Crystal & Case & Method & Remark & Charge-transition level (+2/0) above the valence band edge of bixbyite In$_{2}$O$_{3}$ [eV] \\
\hline
Al substituting for In close to the interface between amorphous Al$_{2}$O$_{3}$ and bixbyite In$_{2}$O$_{3}$(001) & 6.6 Å inside the bixbyite In$_{2}$O$_{3}$ layer, measured from interface 1 & HISS & one site in one model; the same calculation in HSE06 missed its lab check & 1.50 \\